With DFT (PBE), we obtain for CuFeCoAu (Pmm2) (+1.6% (001) biaxial strain) a longest distance from Au to its first shell of neighbours of 3.074 Å and a strain normal to the (001) plane of -2.624 %.
Calculations on Na4Au2SbAs (Amm2) (-1.5% (100) biaxial strain) with DFT (PBE) yield a longest distance from Au to its first shell of neighbours of 3.054 Å and a strain normal to the (100) plane of 1.330 %.
Calculations on CoAuIn2 (Cmmm) (+1% (100) biaxial strain) with DFT (PBE) yield a longest distance from Au to its first shell of neighbours of 2.886 Å and a strain normal to the (100) plane of -0.767 %.
Calculations on AuTe2I (Pmma) (+1.5% uniaxial strain parallel to [001]) with DFT (r2SCAN) yield a longest distance from Au to its first shell of neighbours of 2.714 Å and a mean transverse strain of -0.535 %.
Calculations on CoNiAu2Sn4 (P2/m) (+1% biaxial strain in the (100) plane) with DFT (r2SCAN) yield a longest distance from Au to its first shell of neighbours of 2.875 Å and a strain normal to the (100) plane of -0.710 %.
Calculations on PdAuSn8 (C222) (-0.8% uniaxial strain parallel to [010]) with DFT (PBEsol) yield a longest distance from Au to its first shell of neighbours of 2.898 Å and a mean transverse strain of 0.262 %.
With DFT (r2SCAN), we obtain for AuInSn (Amm2) (-2% uniaxial strain parallel to [001]) a longest distance from Au to its first shell of neighbours of 2.901 Å and a mean transverse strain of 0.816 %.
Calculations on Au2CuSn3 (Cmc21) (+1% biaxial strain in the (001) plane) with DFT (PBE) yield a longest distance from Au to its first shell of neighbours of 3.037 Å and a strain normal to the (001) plane of -0.620 %.